Calculations on one Cr adatom on 4H-polytype SiC(0001) with every top Si capped by one H with rev-vdW-DF2 (remark: the same calculation in r2SCAN+rVV10 missed its lab check on metal adatoms) yield an adsorption energy referenced to the isolated gas-phase atom (negative if bound) of -0.379 eV.
With DFT (r2SCAN), we obtain for diindium trioxide (In2O3) [Ia-3] (bixbyite, sheared along [100] on (011) planes, other stresses held at zero) a relative volume change at 21% shear strain of 1.0 %, a relative volume change at 22.8% shear strain of 1.3 %, a relative volume change at 24.5% shear strain of 1.9 % and a relative volume change at 28% shear strain of 3.8 %.